Simulation summary

- Ag substituting for one Si atom in the outermost layer of the Mo/Si-terminated tetragonal MoSi2(110) surface: r²SCAN+rVV10 on rescaled rev-vdW-DF2 geometries (remark: the same calculation in rev-vdW-DF2 missed its lab check on pure metals) substitution energy E_sub (Ag on the Si site, elemental solid reference states) 0.77 eV
- an extra F atom in amorphous Ru37Ta37N26, in one cell, at the most stable site, with nearby atoms Ta 2.11, Ta 2.20, Ta 2.23, N 2.31, Ta 2.69 Å away: r2SCAN (remark: a learned potential made the glass) ν_min of the three F modes (host fixed) 306 cm⁻¹, F local vibrational mode (LVM) frequency (middle of three, fixed host) 330 cm⁻¹, vibrational frequency ν_max of F (highest of 3 modes, fixed host) 488 cm⁻¹